DFT results

1. InGa5P3As3 (Cm), biaxial ε_∥ = -0.75%, (001) plane: HSE06@PBE computed band gap 1.50 eV
2. Sr2HfPbO6 (I4/m): DFT (PBE) computed band gap 2.48 eV
3. SrPSe3 (P2_1/c), +1.5% (001) biaxial strain, out-of-plane dimension fixed: DFT (PBE) computed band gap 2.12 eV
4. ordered HgS0.5Se0.5 (P3m1), -3% (0001) biaxial strain, out-of-plane dimension fixed: r2SCANh (remark: doubtful: the run may have ended in a false, metastable or unconverged electronic or spin state) computed band gap 0.00 eV